LaRuPO (P4/nmm): theory against experiment

### Band gap
| source | value | notes |
|---|---|---|
| r2SCAN meta-GGA | 0.00 eV | calculated |
| HSE06 hybrid DFT | 0.00 eV | calculated |
| GGA-PBE | 0.00 eV | calculated |
| expt. | 0 eV | ZrCuSiAs type, a metal, no gap |